r2SCAN molecular dynamics gives the recoil ejection of F from the surface of aminated monoclinic HfO2(001), with 3.8 bridging NH2 and 3.8 bridging OH per nm², then modified (added HF: 5.7 per nm²) (kick along the outward normal to the F atom, which has 1 F-Hf bond to the surface and lies 2.32 Å below the highest atom, 1.06 nm² cell at 0 K, one trajectory after a recoil of 8.616 eV) (remark: the fragment may still share charge with the slab where its flight was stopped) a local magnetic moment in the atomic spheres of the F at 5.87 fs of 0.00 Bohr magnetons, a local magnetic moment in the atomic spheres of the F at 12.2 fs of 0.00 Bohr magnetons, a local magnetic moment in the atomic spheres of the F at 17.88 fs of 0.00 Bohr magnetons, a local magnetic moment in the atomic spheres of the F at 25.07 fs of 0.00 Bohr magnetons, a local magnetic moment in the atomic spheres of the F at 31.29 fs of 0.00 Bohr magnetons and a local magnetic moment in the atomic spheres of the F at 39.08 fs of 0.00 Bohr magnetons.

rev-vdW-DF2 gives the band of the Mo-Cl stretch of Cl bonded to Mo and W (one mode per cell) at the reacting site after the step MoCl4* → MoCl3* + Cl* (earlier: MoCl5 dissociates at its bond to Cl) on bare W(110) (1.1 nm² cell) (remark: such values missed their lab check in r2SCAN+rVV10; the product may have lower forms) a harmonic wavenumber of 313 cm^-1.

r2SCAN meta-GGA gives Zn on Al's site near the interface of amorphous Al2O3 on amorphous InGaZnO4 (0.4 Å into the amorphous Al2O3 from interface 2, at a site bonded to 4 O) (remark: one site in one model; a metastable level in HSE06; the glass itself may hold the carrier; not converged with the cell's size; the same calculation in HSE06 missed its lab check) an E(0/-1) − E_V, with E_V of amorphous InGaZnO₄ of 0.47 eV.

HSE06 hybrid DFT predicts that interstitial H in amorphous In2O3 (in cells of 150 atoms) (150-atom sample no. 2) (remark: a learned potential made the glass; not checked against measurements; the RPA puts such levels lower in energy) has a charge transition level ε(+1/-1) below the CBM using the lowest-energy site of each charge state (-1 state restricted to the hydride) of -1.51 eV and a (+1/-1) charge transition level below the conduction band minimum, between the most stable site of each charge state of -1.38 eV.

r2SCAN meta-GGA predicts that C on O's site next to Ge on Ga's site in beta-Ga2O3 in C2/m (charge 0, at a 3-fold site of O and a 4-fold site of Ga, C1 symmetry, local vibrational mode: the 2nd highest of 2) (remark: may lie within the host's longitudinal optical band) has a fraction of the mode's kinetic energy localized on the defect's C atom of 0.88 and a kinetic energy distribution (KED) fraction for one gallium atom 1.89 Å from the defect's carbon of 0.05.

r2SCAN molecular dynamics predicts that the Te recoil in Sb₂Te₃ (tetradymite structure, bonded to 6 Sb, 140-atom cell at 0 K, at r2SCAN+rVV10's lattice, kicked about 3° off the line of one of its bonds, towards that neighbour, 3° from pointing at a bonded neighbour, 132° from the c axis, on a line that passes 0.2 Å from the Sb atom 3.2 Å ahead, one trajectory after a recoil of 9.09 eV) (remark: an atom ends near the limit at which its site counts as vacant) has a number of Sb lattice sites left unoccupied of 1 and a number of Te lattice sites left unoccupied of 0.00.

r2SCAN on HSE06 geometries gives hydrogen in an interstitial position paired with hafnium-site gallium in ordered Hf₀.₅Zr₀.₅O₂ in Pc (polar orthorhombic phase, Hf and Zr in alternate (001) planes, charge -1, spin 1/2, about C1 symmetry, nucleus: O with 1 Ga at 1.87 Å, 1 Hf at 2.08 Å and 1 Zr at 2.13 Å, 1.87 Å from the atom with the most spin) (remark: this charge is never the stable one; in a test radical the isotropic part was over 25% off the all-electron value) a ¹⁷O isotropic hyperfine coupling constant of -57.4 MHz and a ¹⁷O anisotropic HFCC A_aniso (A∥ = A_iso + 2A_aniso) of -8.98 MHz.

HSE06 (partly with r2SCAN force constants) + T-matrix and Boltzmann transport gives hydrogen in an interstitial position in ZnTe (charge -1, no free-carrier scattering) (remark: the same calculation in r2SCAN missed its lab check on dopants that give free carriers; the defect's scattering is probably a little low; rough, as an atom is too loosely held to be harmonic) a phonon thermal conductivity at 300 K and a defect density of 1 × 10¹⁷ cm⁻³ of 17.8 W m⁻¹ K⁻¹, a lattice thermal conductivity κ_L (300 K, 1e18 defects/cm³) of 16.7 W m⁻¹ K⁻¹, a κ_L at 300 K with 1 × 10¹⁹ defects/cm³ of 13.1 W m⁻¹ K⁻¹, a 300 K lattice thermal conductivity at a defect density of 1E20 cm-3 of 6.81 W m⁻¹ K⁻¹ and a κ_lat(300 K) at a defect concentration of 1×10²¹ cm⁻³ of 2.30 W m⁻¹ K⁻¹.

r2SCAN+rVV10 gives the band of the umbrella of CH3 bonded to Si (3 modes per cell) at the reacting site after the step SiMe3Cl → SiMe3* + Cl* on bare TiN(100) surface (1.2 nm² cell) (remark: such values missed their lab check in r2SCAN+rVV10; the product may have lower forms) a harmonic wavenumber of the lowest mode in the band of 1278 cm^-1 and a highest harmonic normal-mode frequency within the band of 1300 cm^-1.

RPBE + transition-state theory with a kT/h prefactor gives a near-interface Si dangling bond backed by three O at the nitrided SiO₂/Si₀.₇₅Ge₀.₂₅(110) interface, Si₀.₇₅Ge₀.₂₅(110) strained to Si (6.1 Å into the amorphous SiO2 from interface 1, total charge 0, reaction: Si• + HF → Si-F + H) (remark: one path at one site in one model; the released atom ends up bonded, not free; the reactants have a lower arrangement; not checked against measurements) a base-10 logarithm of the zero-point-corrected forward rate in s⁻¹ at 125 °C of 3.3 and a base-10 logarithm of the zero-point-corrected forward rate in s⁻¹ at 400 °C of 7.4.

TASK gives a Si vacancy with added 2 H near the interface of HfO₂ on Si(001) (3.1 Å into the Si from interface 1, the upper (001) face of Si against HfO2) (remark: one site in one model; one charge is only metastable; the passivant doesn't stay bonded at the defect; includes a wider rearrangement of the stack; its depth differs with its charge; the same calculation in HSE06 missed its lab check) a thermodynamic transition level ε(+3/+2) relative to the Si valence band maximum of 1.17 eV and a thermodynamic transition level ε(+2/+1) relative to the Si valence band maximum of -1.36 eV.

RPBE predicts that a Nb adatom on Rh(111) (remark: the same calculation in r2SCAN+rVV10 missed its lab check on metal adatoms) has an adsorption energy relative to the free atom (negative = bound) of -6.373 eV.

r2SCAN on HSE06 geometries gives Ge on C's site next to O on C's site in C in Fd-3m (charge +1, spin 1/2, about Cs symmetry, nucleus: O with 2 C at 1.47 Å and 1 Ge at 1.77 Å, part of the defect, 2.09 Å from the atom with the most spin) an eQV_zz/h at the ¹⁷O nucleus of 10.1 MHz and a Voronoi spin population of the atom of 0.085 electrons.

rev-vdW-DF2 gives the band of the bend of OH bonded to two Zn (the highest in wavenumber of 3 such; one mode per cell) at the reacting site before the step O-MoO2Cl* + H2O → O-MoO2(OH)* + HCl (earlier: MoO2Cl2 binds at O-H and loses Cl as HCl) on a-InGaZnO₄ surface at a coverage of 6.9 OH/nm² (1.2 nm² cell) (remark: not checked against measurements; one small patch, and a learned potential made the glass) an integrated IR absorption intensity per cell, polarised along the surface normal of 3.8 km/mol.

LAK with a full core hole on r2SCAN geometries predicts that an O atom (neighbours Ga at 1.79 Å (which has 4 O), Zn at 1.93 Å (4 O), Zn at 1.95 Å (5 O)) in amorphous indium gallium zinc oxide with an atomic ratio of In:Ga:Zn = 1:4:1 (defect-free, quenched sample 7, 1 eV broadening, energy scale calibrated to ZnO's measured peak) (remark: such values missed their lab check; a learned potential made the glass) has a leading-edge position of the O K-edge XAS at σ_abs = 0.25 Mb of 532.10 eV, a center of gravity of the O K-edge absorption from 528 to 548 eV of 538.87 eV, a position of the 1st of 4 absorption peaks at the O K edge of 536.9 eV, an energy of the 2nd of 4 peaks in the O K-edge XANES of 538.8 eV, an O K-edge XAS peak energy E_peak (3rd of 4) of 542.2 eV and an O K-edge XAS peak position (4th of 4 peaks) of 545.4 eV.

ωB97M-V/SMD//B3LYP-D4 with no outer waters gives [Fe(C₆H₁₂NO₄)(H₂O)₂]2+ in water (distorted octahedral, sextet, ligand bound by 2 alcohol OH, 1 amine N and 1 carboxyl O, protonated at coordinated alcohol O ×2; ligand, in any protonation state: bicinate) a Wiberg bond index between Fe and the carboxyl O of the ligand of 0.41, a Wiberg index for Fe bonding to the coordinated alcohol OH of the ligand of 0.24, a Wiberg bond order of the Fe–N(amine) bond of 0.29, a lowest Fe–OH2 Wiberg bond index of 0.21 and a highest Wiberg bond index (WBI) between Fe and a coordinated water molecule of 0.24.

ωB97M-V/SMD//B3LYP-D4 predicts that Ge-O bond breaking by F⁻(aq) in SiGe modeled as a GeH₂(SiH₃)-OH cluster (3 further explicit waters, etchant at 1 mol/L, associative path) (remark: this method missed its lab check; rough, as its top isn't a saddle) has a ΔE‡_elec(gas) contribution to ΔG‡ (25 °C) of -8.2 kJ/mol, a continuum solvation component of the Gibbs free energy barrier at 25 °C of 39.3 kJ/mol, a ΔZPE term of the free-energy barrier ΔG‡ at 25 °C of 2.8 kJ/mol and a thermal enthalpy contribution to ΔG‡ at 25 °C of -0.9 kJ/mol.

PBE0-D3(BJ)/SMD//B3LYP-D4 gives Si-Ge bond breaking by F⁻(aq) in SiGe modeled as a SiH₂(GeH₃)-GeH₃ cluster (1 further explicit water, etchant at 1 mol/L, associative path) (remark: this method missed its lab check; with so few waters the separated reactants lie too high, so the etchant seems too reactive) a Gibbs energy change ΔG for forming the prereaction complex from the separated reactants at 25 °C of 28.5 kJ/mol, a free energy of the Si–F bond-forming transition state TS1 relative to the isolated reactants at 25 °C of 33.9 kJ/mol, a Gibbs free energy of the first intermediate (adduct) relative to the separated reactants at 25 °C of 9.0 kJ/mol, a ΔG(separated reactants → Int2) at 25 °C, with the bond cleaved and a new substituent on the central atom of 31.5 kJ/mol, a ΔG(INT3) vs. separated reactants (bond broken, new group on the center, 25 °C) of 40.0 kJ/mol and a free energy of the H-transfer transition state TS4 relative to the isolated reactants at 25 °C of 48.7 kJ/mol.

r2SCAN meta-GGA gives Li on Be's site next to a vacancy of O in wurtzite BeO in P63mc (charge -1, atom: Be with 3 O at 1.66 to 1.69 Å, 1.6 Å from the defect) (remark: leaves out electrons in basins with no nucleus) a ground-state q_Bader(Be) of 1.37 e and a Bader charge difference Δq of Be (defective minus pristine crystal) of -0.35 e.

LAK on r2SCAN geometries predicts that an O atom (bonded to 2 In and 1 Ga; 2.75 Å from the defect) at an O vacancy holding one H (charge +1; as H on metal; the missing O was bonded to 2 In and 1 Ga; nearest metals Ga at 1.7 Å, In at 2.2 Å, In at 2.3 Å, In at 3.6 Å and In at 3.7 Å) in amorphous oxide of In and Ga in the atomic ratio 1:1 (remark: such values missed their lab check; a learned potential made the glass) has a C_Q(¹⁷O) of 5.53 MHz.

PBE0-D3(BJ)//ωB97X-D3(BJ) predicts that the reactant complex of the gas-phase protolysis MgCp2 + N2H4 → Mg(NH2NH)Cp + CpH (singlet) (remark: not checked against measurements) has an enthalpy at 298 K with respect to the infinitely separated reactants of -40.3 kJ/mol.

PBEsol ΔSCF on r2SCAN+rVV10 geometries gives a surface O atom (bonded to H and 2 Ti; level with the adsorbate-free surface's top heavy atom) beside reacted acetic acid (split into C2H3O2 (on Ti) and H (on O)) on bare (110)-oriented surface of rutile-structured TiO₂ (coverage 0.87 per nm²) (remark: other products may be lower) an O 1s binding energy (referenced to the vacuum level of the adsorbate-free surface, calibrated to one measured line) of 537.27 eV and an E_B(O 1s) − E_B(substrate O 1s) of 1.16 eV.

r2SCAN with semicore states gives an O atom (bonded to 3 Ga at 1.85 to 1.95 Å) in amorphous indium gallium zinc oxide with an atomic ratio of In:Ga:Zn = 2:3:1 (defect-free, quenched sample 8) (remark: such values missed their lab check; a learned potential made the glass) a C_Q(¹⁷O) of 6.38 MHz.

HSE06 hybrid DFT predicts that Mn on Ga's site next to interstitial N in wurtzite GaN in P63mc (charge 0, spin 5/2, about C1 symmetry, nucleus: Ga with 4 N at 1.93 to 1.96 Å, 3.1 Å from the atom with the most spin) (remark: a state with opposed spins is lower; not HSE06's ground state; the isotropic part lacks core polarization) has a principal value of A(⁶⁹Ga) closest to zero of 8.84 MHz, a middle principal value of A(⁶⁹Ga) by magnitude of 9.24 MHz and a ⁶⁹Ga A-tensor eigenvalue of largest magnitude of 11.4 MHz.